[r2SCAN meta-GGA] Pd₅Mg₂ (space group #15): resistivity times mean free path along worst axis = 20.0 ×10⁻¹⁶ Ω m²
[r2SCAN meta-GGA] Ni₆Sb (space group #166): resistivity times mean free path along worst axis = 18.6 ×10⁻¹⁶ Ω m²